{"compound": "amorphous In-Zn mixed oxide with a molar In-to-Zn ratio of 5:1", "system": "In atom (bonded to 5 O; 2.81 Å from the defect) at interstitial H (charge -1; as H on metal; nearest metals In at 1.9 Å, In at 2.0 Å, In at 2.8 Å, Zn at 3.0 Å and In at 3.2 Å)", "method": "HSE06 on r2SCAN geometries", "remark": "such values missed their lab check, which had only other elements; a learned potential made the glass; usually not the lowest form at this charge; includes a lasting rearrangement of the glass", "indium-115 quadrupolar coupling C_Q [MHz]": -141}